compound	space group	functional	result
Ca4RhZn3	Pmm2	DFT (r2SCAN)	specific surface energy of the easiest face in its most favourable termination 0.41 J m-2; work function ϕ of the energetically favoured termination of the easiest-to-form crystal face 2.74 eV
CeAgSb₂	P4/nmm, No. 129	DFT (r2SCAN)	specific surface energy of the easiest face in its most favourable termination 0.74 J m-2
LaNiIr	Imma, No. 74	DFT (r2SCAN)	specific surface energy of the easiest face in its most favourable termination 1.15 J m-2
La₂YO₃	P3̄m1, No. 164	r2SCAN+rVV10	specific surface energy of the easiest face in its most favourable termination 1.10 J m-2; work function ϕ of the energetically favoured termination of the easiest-to-form crystal face 2.67 eV